First-principles data

normal Si-O bond in the near-interface region of SiO$_2$ on the polar faces of Al$_{0.25}$Ga$_{0.75}$N, 1.4 Å into the amorphous SiO2 from interface 2, the N face, (000-1), of Al0.25Ga0.75N against SiO2, total charge 0, reaction: Si-O + H2 → Si-H + H-O by r²SCAN + harmonic transition-state theory (remark: one path at one site in one model; the bonds that change differ from those named; the reactants have a lower arrangement; only H's modes are counted; no tunnelling; not checked against measurements) → KIE (k$_H$/k$_D$) of the forward reaction at 125 °C 1.1, KIE (k$_H$/k$_D$) of the forward reaction at 400 °C 1.5
baddeleyite-type HfO$_2$, Sr$_{Hf}$-Nb$_{Hf}$ pair, charge -2, spin 1/2, about C1 symmetry, nucleus: Hf with 7 O at 2.07 to 2.26 Å, 3.43 Å from the atom with the most spin by HSE06 (remark: hardly checked against measurements for such a metal; the isotropic part lacks core polarization) → ¹⁷⁷Hf isotropic hyperfine parameter a$_{iso}$ 5.45 MHz, axial part (A∥ − A$_{iso}$)/2 of the ¹⁷⁷Hf hyperfine tensor 0.17 MHz